compound; space group; method; result
Cd2AuPuO6; C2/m; DFT-r2SCAN; "hole mass (at 8° from c) 1.6 m_e; hole mass (along b) 3.6 m_e; hole mass (at 8° from the normal to the bc plane) 8.9 m_e"
Ta2Si2O8(SO4); Cc; DFT-r2SCAN; "hole mass (along c) 2.0 m_e; hole mass (along b) 5.8 m_e"